Simulation summary

S diffusion in the Ir bulk
functional: PBEsol
remark: the same calculation in r2SCAN missed its lab check
energy barrier for migration of the pair formed by S on an Ir site and an Ir vacancy: 1.97 eV